DFT results

trigonal RhSCl (P-3m1, no. 164) was studied in vdW-DF-cx, where its atomic volume equals 18.4 Å3/atom.
Bi4Te3S3 (R3m) was studied in perturbation theory (r2SCAN), where its electronic contribution to the dielectric constant as entered in AMSET equals 16.7.
Within r2SCAN+rVV10, the (2-1-17) surface of LiGaGe2Si5As2 (P31m) (remark: perhaps lowered by a distortion) is found to have a specific surface energy of 1.23 J m-2.
Within r2SCAN+rVV10, MoTeSe (Pm) is found to have a shear modulus G of 27 GPa and an elastic modulus (E) of 66 GPa.
Within DFT (r2SCAN), the (001) surface of CuNi6O12 (Imm2) is found to have a specific surface energy of 0.84 J m-2.
tetragonal TaGeSi (I4mm, no. 107) (spin-orbit: if heavy) was studied in the Boltzmann equation for a metal (on r2SCAN's electron-phonon coupling, with PBEsol's spin-orbit correction), where its intrinsic (phonon-limited) resistivity ρe-ph at T = 300 K (r²SCAN plus SOC correction, if any) equals 10.15 μΩ cm, its phonon-limited resistivity at 300 K along the most conductive direction (r2SCAN, with any spin-orbit correction) equals 9.10 μΩ cm, its r2SCAN electrical resistivity anisotropy ratio (max/min, including any SOC correction) equals 1.45, its r2SCAN electron mean free path at 300 K, including any spin-orbit correction equals 14.1 nm, its Drude relaxation time at 300 K (r2SCAN, with any spin-orbit correction) equals 14.6 fs and its r2SCAN resistivity of a square wire of width 8 nm at 300 K, including any spin-orbit correction equals 27.0 μΩ cm.
trigonal Mn5Zn6Ge3N14 (P3, no. 143) was studied in DFT (r2SCAN), where its atomic volume equals 11.3 Å3/atom.
Within r2SCAN+rVV10, the (021) facet of monoclinic SbClF6 (C2/m, no. 12) is found to have a specific surface energy of 0.17 J m-2.
triclinic GaIn15Zn4O4N16 (P1, no. 1) was studied in r2SCAN+rVV10, where its calculated density equals 6.70 g cm⁻³, its formation energy with respect to competing phases equals 40 meV atom⁻¹, its cohesive energy per atom equals 3.88 eV atom⁻¹ and its Fermi-level density of states equals 0.00 per eV per atom.
Within DFT (r2SCAN), tetragonal SnPbO2 (P4mm, no. 99) is found to have a calculated density of 7.75 g cm⁻³ and a cohesive energy per atom of 4.26 eV atom⁻¹.
Zn2GeO4 (P4122) was studied in DFT (r2SCAN), where its net magnetization equals 0.00 μB/atom.
Within DFT (r2SCAN), Li4Mg2GaAl (R3m) is found to have an E_f of -0.14 eV atom⁻¹.
Within Meep, on r2SCAN with the gap of HSE06, monoclinic SnPbAg6Ge6Si2P12 (Cm, no. 8) is found to have an extinction ratio of the wire grid at 365 nm of 64.2 dB.
tetragonal AlGaCu2Se4 (I-4, no. 82) was studied in DFT (r2SCAN), where its shear modulus G equals 32 GPa and its elastic modulus (E) equals 83 GPa.
Within r2SCAN+rVV10, NaCaHgBi (F-43m) is found to have a shear modulus G of 23 GPa and an elastic modulus (E) of 56 GPa.
Within r2SCAN+U, monoclinic Na3MgFe2P3O12 (C2/c, no. 15) is found to have a net magnetization of 0.00 μB/atom.
Within r2SCAN+rVV10, Hf(CN2)2 (Fddd) is found to have a calculated density of 5.92 g cm⁻³, a formation energy with respect to competing phases of 51 meV atom⁻¹ and a cohesive energy per atom of 6.53 eV atom⁻¹.
Within DFT (r2SCAN), tetragonal PaAcO4 (I4_1/amd, no. 141) is found to have an atomic volume of 14.8 Å3/atom.
Cd2AuGaTe4 (I-42m) was studied in HSE06+D3, where its theoretical lowest direct bandgap equals 1.02 eV, its theoretical band gap including spin-orbit coupling equals 0.79 eV, its calculated density equals 6.72 g cm⁻³ and its formation energy with respect to competing phases equals 33 meV atom⁻¹.
tetragonal Hf3SiO8 (I-42m, no. 121) was studied in DFT (r2SCAN), where its maximum phonon frequency ω_max at the Gamma point (no NAC) equals 856 cm-1, its dominant Raman peak position (120–400 cm⁻¹ window) equals 364 cm-1, its absolute Raman efficiency of the dominant line in the 120–400 cm⁻¹ window equals 58.1 10⁻⁹ per cm and steradian, its area of the dominant Raman band in the 120–400 cm⁻¹ window normalised to the whole-spectrum area equals 22 % and its differential Raman cross-section per unit volume summed over all non-LO lines between 120 and 400 cm⁻¹ equals 84.1 10⁻⁹ per cm and steradian.
The (131) facet of orthorhombic CoPN2 (Fdd2, no. 43) was studied in DFT (r2SCAN) (remark: may be polar), where its specific surface energy equals 0.92 J m-2.
Within G₀W₀@r2SCAN, rhombohedral CaMgO4 (R-3, no. 148) (gap: G0W0) is found to have a theoretical G0W0 direct quasiparticle gap of 6.97 eV.
orthorhombic Zr2Y2O7 (Ama2, no. 40) was studied in DFT (r2SCAN), where its atomic volume equals 13.0 Å3/atom.
The (100) facet of Pt2Er Laves phase was studied in DFT (r2SCAN), where its vacuum work function equals 3.72 eV.